DFT results

Formula	Space group	System	Theory	Result
IrAgSbO6	P-31c	(10-12) slab, 2 O termination above 2 O and IrSb	DFT-r2SCAN	surface energy per unit area 0.75 J/m²
zinc orthotitanate	Imma	(101) slab, half a layer of Zn termination above Zn and 4 O	DFT-r2SCAN	calculated surface band gap 1.86 eV